Simulation summary

Formula & Symmetry & Theory & Remark & Result & measured \\
\hline
zinc germanium arsenide & R3m & r2SCAN & - & ΔE$_{f}$ -0.2 eV per atom & ZnGeAs2 (I-42d): formation enthalpy -73.2 kJ/mol, or -0.19 eV/atom \\
Ta$_{2}$TiW$_{3}$ & Cmmm & PBEsol & without LO-TO splitting & top zone-centre optical mode 237 cm-1 & - \\
CuIr$_{2}$Y$_{3}$ & P4/mmm & LDA & - & ΔE$_{f}$ -0.6 eV per atom & - \\
C$_{3}$Nb$_{2}$TaW$_{3}$ & P3m1 & PET-OMat-S (machine-learned potential) & - & mean atomic volume 13 Å³ per atom & - \\